Compound	Space group	Theory	Remark	Result
TiPdCu	I4mm	r2SCAN meta-GGA	-	volume 14.2 Å³/atom
InAu₂Ag₂La	Imm2	DFT-LDA	doubtful: it includes the strain energy of another functional's geometry	formation energy -0.40 eV/atom